Calculated properties

aqueous-phase oxidation of SiF3-SnH3 (a cluster representing SiGeSn) at the Si-Sn bond by the HO2⁻ ion, 3 further explicit waters, etchant at 1 mol/L, a third alternative to the lowest path found, multistep oxidation
functional: LC-ωPBE-D3(BJ)/SMD//B3LYP-D4
remark: this method missed its lab check; rough, as a constrained structure stands in for a saddle
effective activation Gibbs energy at 25 °C (maximum rise above the lowest preceding minimum, reactants included): 62.6 kJ mol⁻¹

aqueous oxidation of the Si-Si bond of Si(OH)3-SiH2PH2 (a cluster model of phosphorus-doped silicon) by H2O2, alternative path (not the lowest found) via multi-step oxidation, 3 extra explicit waters, 1 M etchant
functional: r2SCAN-D4/SMD//B3LYP-D4
remark: this method missed its lab check
effective activation Gibbs energy at 25 °C (maximum rise above the lowest preceding minimum, reactants included): 62.2 kJ mol⁻¹

Ge-Si bond oxidation by H2O2 + HF in water (SiGe, cluster model GeH3-SiH3), extra explicit H2O: 3, etchant: 1 M and preassociated, oxidation: multistep
functional: ωB97M-V/C-PCM//B3LYP-D4
remark: this method missed its lab check; ωB97M-V's barriers for Ge and SiGe are far above those from measured etch rates
effective activation Gibbs energy at 25 °C (maximum rise above the lowest preceding minimum, reactants included): 138.4 kJ mol⁻¹
per-bond log10 TST rate (rate in s⁻¹) for 1 M preassociated etchant at T = 25 °C: -11.5

the aqueous cleavage of the Si-O bond of SiF3-OZr(OH)3 (a cluster model of a silicate of Zr) by water (helped by H3PO4), 3 further explicit waters, etchant at 1 mol/L, an alternative to the lowest path found, associative path
functional: ωB97M-V/C-PCM//B3LYP-D4
remark: this method missed its lab check; the metal has fewer neighbors than in many solids, so may react far more easily than its film; the metal may hold too few waters; forms with a further bridge, which can be much lower, were left out
effective activation Gibbs energy at 25 °C (maximum rise above the lowest preceding minimum, reactants included): 47.9 kJ mol⁻¹

the aqueous cleavage of the Si-N bond of Si(NHSiH3)(NH2)2-NH2 (a cluster model of silicon nitride) by H2PO4⁻, 3 further explicit waters, etchant at 1 mol/L, an alternative to the lowest path found, associative path
functional: r2SCAN-D4/SMD//B3LYP-D4
remark: this method missed its lab check; ωB97M-V's Si-N barriers are far below those from measured etch rates
effective activation Gibbs energy at 25 °C (maximum rise above the lowest preceding minimum, reactants included): 26.2 kJ mol⁻¹

OH⁻-mediated Si–O bond scission in the SiO2 model cluster SiF3-OSi(OH)3 in water, 4 additional explicit waters, etchant concentration 1 mol/L, associative mechanism, alternative to the lowest-energy path located
functional: PBE0-D3(BJ)/SMD//B3LYP-D4
remark: this method missed its lab check; the vibrations don't confirm a saddle
effective activation Gibbs energy at 25 °C (maximum rise above the lowest preceding minimum, reactants included): 67.2 kJ mol⁻¹

aqueous-phase Si-N cleavage by HF + H3PO4 in Si(NH2)3-NH2 (SiN cluster model), 3 explicit H2O added, c(etchant) = 1 mol/L, etchant parts already associated, a second alternative to the lowest path, associative
functional: ωB97M-V/C-PCM//B3LYP-D4
remark: this method missed its lab check; rough, as a constrained structure stands in for a saddle; ωB97M-V's Si-N barriers are far below those from measured etch rates
effective activation Gibbs energy at 25 °C (maximum rise above the lowest preceding minimum, reactants included): 39.8 kJ mol⁻¹

Si-Si bond of SiF-Si at a corner of an H-terminated ten-atom silicon cluster (a (111) surface model), oxidized by the ClO⁻ anion in water, 3 additional explicit water molecules, 1 M etchant, single-step oxidation, alternative to the lowest pathway found
functional: r2SCAN-D4/SMD//B3LYP-D4
remark: this method missed its lab check; rough, as a constrained structure stands in for a saddle; only the oxidant's O transfer was searched, and its Cl transfer may be much faster
effective activation Gibbs energy at 25 °C (maximum rise above the lowest preceding minimum, reactants included): 45.0 kJ mol⁻¹

the aqueous cleavage of the Al-N bond of AlCl2(H2O)-NHAl(OH)2(H2O) (a cluster model of AlN) by HF with H3O⁺, 3 further explicit waters, etchant at 1 mol/L, its parts already together, a path on which the metal first binds the new group
functional: ωB97M-V/C-PCM//B3LYP-D4
remark: this method missed its lab check; the metal has fewer neighbors than in many solids, so may react far more easily than its film; the metal may hold too few waters; ωB97M-V's barriers on metals are below measured ones; forms with a further bridge, which can be much lower, were left out
effective activation Gibbs energy at 25 °C (maximum rise above the lowest preceding minimum, reactants included): 57.1 kJ mol⁻¹
per-bond log10 TST rate (rate in s⁻¹) for 1 M preassociated etchant at T = 25 °C: 2.8

wet-etch step in which aqueous F⁻ breaks the Mo-O bond of the MoO3 cluster model MoO2(OH)-OMoO2OH, pathway with the entering group first bound to the metal, at 1 M etchant with 4 more explicit waters
functional: ωB97M-V/SMD//B3LYP-D4
remark: this method missed its lab check; the metal has fewer neighbors than in many solids, so may react far more easily than its film; the metal may hold too few waters; ωB97M-V's barriers on metals are below measured ones; forms with a further bridge, which can be much lower, were left out
effective activation Gibbs energy at 25 °C (maximum rise above the lowest preceding minimum, reactants included): 41.3 kJ mol⁻¹
common logarithm of the transition-state theory (TST) rate per bond per second in 1 molar etchant at 25 °C: 5.5

the aqueous cleavage of the Ge-O bond of Ge(OH)-OGeOH (a cluster model of GeO) by HCl, 3 further explicit waters, etchant at 1 mol/L, its parts already together, a second alternative to the lowest path found, associative path
functional: ωB97M-V/SMD//B3LYP-D4
remark: this method missed its lab check; rough, as a constrained structure stands in for a saddle
effective activation Gibbs energy at 25 °C (maximum rise above the lowest preceding minimum, reactants included): 30.5 kJ mol⁻¹

aqueous Si-O bond cleavage by the HF + H3O⁺ pair in the silylated oxide or low-k film cluster model Si(OH)3-OSi(CH3)3, associative alternative to the most favorable pathway found, 1 M etchant as a preformed complex, 3 added explicit waters
functional: ωB97M-V/C-PCM//B3LYP-D4
remark: this method missed its lab check
effective activation Gibbs energy at 25 °C (maximum rise above the lowest preceding minimum, reactants included): 74.4 kJ mol⁻¹